- NaLiTe (P-62m): r2SCAN+D4 ΔHf -1.14 eV atom⁻¹
- Y2HfN3 (P-3m1): DFT (r2SCAN) ΔHf -1.98 eV atom⁻¹
- Ca4GeSe5 (I4): DFT (LDA) (remark: doubtful: it includes the strain energy of another functional's geometry) ΔHf -1.70 eV atom⁻¹
- Mo4Cr (I4/m): DFT (LDA) (remark: doubtful: it includes the strain energy of another functional's geometry) ΔHf 0.08 eV atom⁻¹